Simulation summary

Crystal  Symmetry  System  Functional  Remark  Result
clean (0001) surface of Re  -  reaction MoCl5 → MoCl4* + Cl* (dissociative adsorption), in-plane supercell area 1.05 nm²  r2SCAN+rVV10  -  ZPE shift of the initial-state adsorption energy (before reaction) 0.02 eV; zero-point correction to ΔE<sub>rxn</sub>, from the separated reactants to the product 0.02 eV
Bi at the Cu(111)/α-Al<sub>2</sub>O<sub>3</sub>(0001) coincidence interface with Al-terminated α-Al<sub>2</sub>O<sub>3</sub>  -  1 solute per 0.72 nm², 13:4 surface unit cell match, twist angle 13.9°, Al<sub>2</sub>O<sub>3</sub> strain -4.2% and -4.2%  PBEsol  the same calculation in r2SCAN missed its lab check; an idealized interface, with no sites tried inside the Al2O3; the cell's two interfaces act on each other across the thin layer; the fracture surfaces are metastable  Rice-Wang strengthening energy per solute atom (positive = strengthening, negative = embrittling), solute remaining on the Cu surface -1.83 eV
β-Si3N4  P63/m  C on Si's site next to a vacancy of N, charge -2, spin 1/2, on the N site with 3 Si at a mean 1.74 Å, about C1 symmetry, nucleus: N with 2 Si at 1.62 Å, 2.71 Å from the atom with the most spin  HSE06  -  p-projected spin magnetization within the atom's PAW sphere 0.010 electrons
dissociation of adsorbed CHCCHCHCCH into adsorbed CHCCHCHCC and H on Mo(111)  -  -  r2SCAN+rVV10//rev-vdW-DF2  not checked against measurements  reaction energy at infinite separation of the adsorbed species -0.31 eV
amorphous InGaZnO4 of low density (5.24 g/cm³)  -  Ga atom (bonded to 4 O at 1.80 to 1.92 Å), defect-free, quenched sample 8  LAK on r2SCAN geometries  such values missed their lab check; a learned potential made the glass  ⁷¹Ga quadrupole coupling constant (C_Q) -18.6 MHz
O vacancy at the 180° domain boundary on the (110) plane in polar Pca2₁ HfO<sub>2</sub>  -  with the tetragonal pattern reversed and the polar layers in register, charge 0, defect at (0.25, 0.75, 0.25) of the non-polar parent's cell, 3-fold O site, one defect per 73 Å² of wall, wall moving with oxygen crossing the cation plane  PBEsol on r2SCAN+rVV10 geometries  not checked against measurements; depends on the cell's width  barrier to the wall stepping through the defect in the more favourable direction 0.254 eV; energy barrier for the domain wall to step through the defect in the harder direction 0.495 eV; overall DW propagation barrier across the defect site (easier direction) 0.574 eV; E<sub>a</sub> for domain-wall motion past the defect (overall, hard direction) 0.575 eV; ΔE‡ for motion of the undefected domain wall, same area of wall 0.276 eV
reaction HF + Y(OH)<sub>2</sub>(OYF(OH)(H<sub>2</sub>O))(H<sub>2</sub>O) → YF<sub>2</sub>(OH)(H<sub>2</sub>O) + Y(OH)<sub>3</sub>(H<sub>2</sub>O) in water  -  pure water as a continuum only, non-dissociated solutes at 1 mol/L  r2SCAN-D4/SMD//B3LYP-D4  checked against only a few measurements; the continuum hydrates HF too weakly  ΔG at 25 °C -29.9 kJ/mol
Q³ α-cristobalite SiO<sub>2</sub>(101) surface (4.9 SiOH nm⁻²)  -  band of the Hf-Cl stretch of Cl bonded to Hf (one mode per cell) at the reacting site after the step O-HfCl3* + NH3 → O-HfCl2(NH2)* + HCl (earlier: HfCl4 binds at O-H and loses Cl as HCl), 1.6 nm² per periodic cell  PBEsol  not checked against measurements; the product may have lower forms; less sure, as it couples to atoms that were held  IR intensity per cell with the field normal to the surface 10 km/mol
gas-phase proton-transfer reaction MoCl<sub>4</sub> + HI → MoCl<sub>3</sub>I + HCl  -  -  r2SCAN-D4//ωB97X-D3(BJ)  the same calculation in ωB97M-V missed its lab check on transition metals' reaction enthalpies  ΔH<sub>rxn</sub> at 298 K -6.8 kJ/mol
Sn-for-S substitution in suspended single-layer SnS with puckered (phosphorene-like) structure  -  -  dielectric-dependent range-separated hybrid r2SCAN  such values missed their lab check  (+/0) charge transition level above the VBM 1.04 eV; donor ionization energy (+/0) 2.04 eV; CTL (+1/0) w.r.t. vacuum -4.63 eV; acceptor ionization energy (0/-) 1.83 eV; (0/-) charge transition level below the CBM 1.26 eV; CTL (0/-1) w.r.t. vacuum -3.85 eV
Si(100)-(2×1), with one NH2 and one H on each dimer, and every NH2 on the same side of the row  -  band of the antisymmetric N-H stretch of NH2 bonded to Si (4 modes per cell) at the reacting site before the step N-H* + HfCl4 → N-HfCl3* + HCl, 1.2 nm² cell  r2SCAN+rVV10  -  average length of the bonds undergoing the stretching vibration 1.013 angstrom; Cartesian interatomic force constant along the bond 41.3 eV/Å²
gas-phase dissociation Rh(Me-amd)(C2H4) → Rh(Me-amd) + C2H4  -  Me-amd: N,N'-dimethylacetamidinato  r2SCAN-D4//ωB97X-D3(BJ)  not checked against measurements; a ground state's spin is unsure  BDE at 0 K 2.26 eV
a free-standing (010) film of 6 cation layers cut from antipolar orthorhombic (Pbca) ZrO2  -  indexed on a 10.1 × 5.3 × 5.1 Å cell, with 2 × (O replaced by NH) on each face per 51 Å² cell  r2SCAN+rVV10  not checked against measurements  average bond length in cation layer 1 from the surface (averaged over both surfaces) 2.091 angstrom; average bond length in cation layer 2 from the surface (averaged over both surfaces) 2.145 angstrom; average bond length in cation layer 3 from the surface (averaged over both surfaces) 2.150 angstrom
cyclo[C(C(C)(CH))CCC(CH<sub>3</sub>)(O)CHCH]* → cyclo[C(C(C)<sub>2</sub>)CCC(CH<sub>3</sub>)(O)CHCH]* + H* on Ru(10-11)  -  -  RPBE//rev-vdW-DF2  not checked against measurements  reaction energy at infinite separation of the adsorbed species 0.22 eV
α-alumina  R-3c  Au<sub>i</sub> defect, total spin moment of 1 μB in the 0 charge state and 0 μB in the -1 charge state  HSE06  one charge is never the lowest (negative U)  acceptor ionization energy (0/-) 5.43 eV; (0/-) charge transition level below the CBM 2.68 eV
Al3Nb  I4/mmm  Si on Al's site, the 4d Al site, D022 structure  RPBE  not checked against measurements  defect formation energy relative to the lowest-energy Si site at the Al-rich limit where a native defect becomes spontaneous 0.00 eV; defect formation energy relative to the lowest-energy Si site at the Nb-rich limit where a native defect becomes spontaneous 0.00 eV; formation energy relative to the most stable Si site, at the midpoint of the chemical potential range 0.00 eV
aqueous conversion of [Cu(C2HO4)(H2O)5]⁺ (octahedral, doublet, ligand bound by 1 carboxyl O, protonated at carboxyl O) to [Cu(C2HO4)(H2O)3]⁺ (square pyramidal, doublet, ligand bound by 2 carboxyl O, protonated at carboxyl O)  -  balanced by liquid water; ligand, in any protonation state: oxalate  PBE0-D3(BJ)/SMD//B3LYP-D4 with no outer waters  not checked against measurements  standard free energy change ΔG° at 25 °C -2.0 kJ/mol
Mg at the Σ13 (320)[001] symmetric tilt grain boundary in fcc Cu  -  substituting for Cu, 1.45 solute atoms per nm²  r2SCAN + Landauer transport  this method missed its lab check on pure metals' clean boundaries; may not be converged  increase in resistance-area product over the clean boundary 0.015 fΩ m²; specific resistance 0.132 fΩ m²; average electron reflection coefficient 13.4 %; G/A (Landauer) 1.010 ×10¹⁵ S/m²
pristine Si<sub>0.5</sub>Ge<sub>0.5</sub>(100) in the p(2×2) asymmetric-dimer configuration  -  recoil ejection of Ge from the surface, kick along the outward normal to the Ge atom, which has 1 Ge-Ge and 2 Ge-Si bonds to the surface and lies 0.01 Å below the highest atom, 1.22 nm² cell at 0 K, one trajectory after a recoil of 7.778 eV  r2SCAN molecular dynamics  -  potential energy change at 130.33 fs 6.07 eV; potential energy change at 170.08 fs 6.36 eV
a-InGaZnO (In:Ga:Zn = 2:3:1)  -  O atom (bonded to 2 In, 1 Ga and 1 Zn; 3.47 Å from the defect) at interstitial H (charge +1; as a hydroxyl; nearest metals Ga at 2.6 Å, In at 2.6 Å, Ga at 2.7 Å, In at 2.8 Å and In at 3.0 Å)  LAK on r2SCAN geometries  such values missed their lab check; a learned potential made the glass  ¹⁷O NMR quadrupolar coupling parameter C_Q -2.65 MHz
isolated Ni⁰–Pt⁰ atom pair  -  Ni → Pt (at rest), vs. E<sub>lab</sub>, classical scattering on the repulsive part of V(r), lowest state found  scalar-relativistic r2SCAN  not checked against measurements  S<sub>n</sub> at 130 eV 196 eV Å²; S<sub>n</sub> at 390 eV 385 eV Å²; S<sub>n</sub> at 1301 eV 743 eV Å²; S<sub>n</sub> at 3903 eV 1260 eV Å²
hydrolytic Si–N scission mediated by aqueous H<sub>3</sub>PO<sub>4</sub> in a SiH(OH)<sub>2</sub>-NHSiH<sub>3</sub> cluster representing silicon nitride  -  3 additional explicit H₂O, etchant at 1 mol L⁻¹, associative reaction path  ωB97M-V/SMD//B3LYP-D4  this method missed its lab check  electronic energy ΔE of the prereaction complex referenced to the free reactants -46.5 kJ/mol; electronic energy of the first saddle point (Si–O bond formation) measured from the separated reactants -31.8 kJ/mol; electronic energy of INT1 (adduct) relative to the isolated reactants -54.8 kJ/mol; electronic energy of the second transition state (hydrogen transfer) with respect to the isolated reactants -54.6 kJ/mol; electronic energy ΔE of intermediate 2 (adduct) referenced to the free reactants -56.3 kJ/mol; electronic energy ΔE of the third TS (rupture of the Si–N bond) measured from the isolated reactants -49.7 kJ/mol
an O vacancy with added N near the interface of amorphous Al2O3 on amorphous In3GaZn2O8  -  0.4 Å into the amorphous Al2O3 from interface 2  HSE06  one site in one model; this method missed its lab check  isotropic hyperfine coupling constant A<sub>iso</sub> of the 14N nucleus with the most spin density, charge state 0 24.9 MHz
C substituting for Si at the (011) twin boundary in C54 TiSi2  -  0.88 solute atoms per nm², with a the shortest axis and c the longest  LAK + Landauer transport  the same calculation in r2SCAN missed its lab check on pure metals' clean boundaries; may not be converged  increase in resistance-area product over the clean boundary 0.039 fΩ m²; specific resistance 0.850 fΩ m²; average electron reflection coefficient 34.3 %; G/A (Landauer) 0.4040 ×10¹⁵ S/m²
free-standing fluorite (Fm-3m) CeO<sub>2</sub>(100) slab with 6 cation layers  -  H<sub>2</sub>O uptake: 1 per 29 Å² per face  LDA on r2SCAN+rVV10 geometries  not checked against measurements; sensitive to the arrangement of H  abs(E<sub>vac</sub>(top face) − E<sub>vac</sub>(bottom face)) 0.00 eV
hydroxyl-terminated MgO(111) with 13.1 bridging OH groups per square nanometer  -  Cl atom (bonded to Al; accepting 2 H bonds from O) of intact adsorbed AlMe2Cl, coverage 1.09 × 10¹⁴ cm⁻²  PBEsol ΔSCF on r2SCAN+rVV10 geometries  not checked against measurements  core-level Cl 2p3/2 binding-energy shift (relative to Cl bonded to Al in gaseous AlMe2Cl) -3.52 eV
CpTiCl3* + AlH(CH<sub>3</sub>)<sub>2</sub>* → CpTiCl2* + AlH(CH<sub>3</sub>)<sub>2</sub>Cl* on the Al-terminated Al<sub>3</sub>Ti(110) surface  -  -  optB88-vdW//rev-vdW-DF2  this method puts whole depositions too far uphill  reaction energy at infinite separation of the adsorbed species -0.87 eV
HCO* on the Si-terminated hexagonal MoSi<sub>2</sub>(10-11) surface  -  -  rev-vdW-DF2  this method missed its lab check  formation energy (gas-phase references: CH<sub>4</sub>, H<sub>2</sub>O, H<sub>2</sub>) 0.96 eV
the reaction CH3C(CH3)N* → CH3C(CH2)N* + H* on N-terminated ε-TaN(10-11)  -  -  r2SCAN+rVV10//rev-vdW-DF2  not checked against measurements  reaction energy at infinite separation of the adsorbed species -1.35 eV
the gas-phase reaction Al(NMe2)3 + NH3 → Al(NH2)(NMe2)2 + HNMe2  -  -  transition-state theory on CCSD(T)//PBE0-D3(BJ)  not checked against measurements; the saddle lies below the separated products; the reactants first form a complex; the barrier from the reactants' complex may be much higher  log10(k′/s⁻¹), with k′ the pseudo-first-order rate constant at 100 Pa co-reactant and 200 °C 5.0; log10(k′/s⁻¹), with k′ the pseudo-first-order rate constant at 100 Pa co-reactant and 300 °C 4.6; log10(k′/s⁻¹), with k′ the pseudo-first-order rate constant at 100 Pa co-reactant and 400 °C 4.4
the gas-phase reaction SeHF → Se + HF  -  -  ωB97M-V//PBE0-D3(BJ)  not checked against measurements  enthalpy of reaction at 298 K 71.4 kJ/mol; reaction Gibbs energy, Δ<sub>r</sub>G, at T = 298 K and p = 1 bar 42 kJ/mol; reaction Gibbs energy, Δ<sub>r</sub>G, at T = 500 K and p = 1 bar 22 kJ/mol; reaction Gibbs energy, Δ<sub>r</sub>G, at T = 700 K and p = 1 bar 1 kJ/mol
N<sub>2</sub>H<sub>4</sub> on TiN(111) capped by 1 ML O in the N lattice sites of the next layer  -  molecularly adsorbed at 1.08 per nm²  rev-vdW-DF2  not checked against measurements; an idealized termination  E<sub>ad</sub> (negative values indicate attraction to the surface) -0.87 eV